1. Hf2MoCo in P4/mmm: DFT-r2SCAN Hf-5d N(E$_F$) per eV per Hf atom 0.49, Mo-4d N(E$_F$) per eV per Mo atom 1.25, Co-3d N(E$_F$) per eV per Co atom 0.36
2. calcium silver titanium fluoride CaAg$_2$TiF$_8$ in P2/m, monoclinic: DFT-r2SCAN electron mass parallel to the b-axis 16 m_e, electron mass 7° off the [101] direction 37 m_e